DFT results

Crystal	Symmetry	System	Functional	Work function φ [eV]
N1 O1 Sb1 Th2	I-4m2	(100) facet, 10.0 Å film	SCAN+rVV10	2.97
HfV2Ga4 intermetallic	I4/mmm	(101) facet, 16.0 Å film	vdW-DF3-opt1	4.78
Sc4Co2Cu intermetallic	R-3m	(10-11) facet, 11.2 Å film	r²SCAN+rVV10	3.11
V5Pd	C2/m	(100) surface, 17.7 Å film	DFT-PBEsol	3.99